crystal & space group & method & result \\
\hline
Hg$_2$CdSe$_2$S & Cmc2$_1$, #36 & r2SCAN+rVV10 & closest Cd–S contact distance 2.53 angstrom; closest Hg–S contact distance 2.56 angstrom; closest Cd–Se contact distance 2.64 angstrom \\
Ca$_6$PtO$_8$ & Fm-3m, #225 & r²SCAN & closest Pt–O contact distance 2.08 angstrom; closest Ca–O contact distance 2.36 angstrom \\
Rb$_2$Sr(SeO$_4$)$_2$ & R-3m, #166 & r²SCAN & closest Se–O contact distance 1.64 angstrom; closest Sr–O contact distance 2.63 angstrom; closest Rb–O contact distance 2.74 angstrom \\
Rb2CuVS4 & Fddd & r2SCAN+rVV10 & closest V–S contact distance 2.17 angstrom; closest Cu–S contact distance 2.28 angstrom; closest Rb–S contact distance 3.34 angstrom \\
Y$_2$VO$_4$(AsO$_4$) & I-4m2, #119 & r²SCAN & closest As–O contact distance 1.69 angstrom; closest V–O contact distance 1.71 angstrom; closest Y–O contact distance 2.29 angstrom \\
NaMnP & P4/nmm & r²SCAN & closest Mn–P contact distance 2.46 angstrom; closest Na–P contact distance 2.98 angstrom \\
Ag(AsF$_6$)$_2$ & P-1, #2 & r2SCAN+rVV10 & closest As–F contact distance 1.69 angstrom; closest Ag–F contact distance 2.11 angstrom \\
Mg$_3$Nb$_2$O$_8$ & C2/m, #12 & r²SCAN & closest Nb–O contact distance 1.84 angstrom; closest Mg–O contact distance 2.07 angstrom \\